DFT results

- CaMgSe₂ (R3m, #160): LDA effective mass of electrons 0.75 m_e
- Ba₂AgAs (Fm3̄m, #225): HLE16 effective mass of electrons 0.21 m_e
- K2CaSnS4 (P2/m): r2SCAN effective mass of electrons 0.28 m_e
- AuSiAs (R3m, #160): PBEsol effective mass of electrons 0.15 m_e
- Al4NP3 (P-4m2): SG4 (remark: doubtful) effective mass of electrons 0.23 m_e
- TlSnI₃ (R3̄, #148): MVS (remark: doubtful) effective mass of electrons 0.61 m_e
- In₂Al₂As₃Sb (Pmm2, #25): r2SCAN effective mass of electrons 0.08 m_e
- Cd₄Hg₂S₄TeSe (P1, #1): r2SCAN effective mass of electrons 0.08 m_e
- Bi₅SbO₈S (P1, #1): r2SCAN (remark: doubtful) effective mass of electrons 0.55 m_e
- ZrHf₂SSe₅ (P3m1, #156): MS-PBEl effective mass of electrons 0.56 m_e
- CuScAl₄O₈ (R3m, #160): LDA effective mass of electrons 0.47 m_e
- defect chalcopyrite ZnAl₂Te₄: LDA effective mass of electrons 0.31 m_e
- Sr5Sb2OTe (P4/mmm): r2SCAN+rVV10 effective mass of electrons 0.25 m_e
- Bi₂OTe₂ (Cmc2₁, #36): revTPSS effective mass of electrons 0.20 m_e
- Cs₂CaI₃Cl (Immm, #71): r2SCAN effective mass of electrons 0.58 m_e
- Zn₂Hg₂SSe₃ (P3m1, #156): r2SCAN+D3(BJ) effective mass of electrons 0.05 m_e
- InAl₂As₂Sb (Cm, #8): r2SCAN+SOC effective mass of electrons 0.10 m_e
- Cu₂Sc₂S₃Te (C2, #5): r2SCAN+SOC effective mass of electrons 0.58 m_e
- CdBeZn₂S₄ (R3m, #160): LDA effective mass of electrons 0.19 m_e
- Zr₂TiSiO₈ (Imm2, #44): TM (remark: doubtful) effective mass of electrons 1.55 m_e
- Pb₃CdSe₂Te₂ (R3m, #160): PBEsol effective mass of electrons 0.17 m_e
- CaSnTe₂ (P4/mmm, #123): vdW-DF3-opt2 effective mass of electrons 0.09 m_e
- In₂S₂Se (I4₁md, #109): r2SCAN effective mass of electrons 0.28 m_e
- YLuO₃ (R32, #155): r2SCAN+D3(BJ)-ATM effective mass of electrons 0.47 m_e